Calculations on HgBe7Te8 (P-42m) with DFT-r2SCAN yield a G-modulus of 36 GPa and a Young's modulus (Y) of 88 GPa.